First-principles data

HSE06 hybrid DFT run on VRb2BrCl6 (C2) finished: computed min. direct gap = 2.48 eV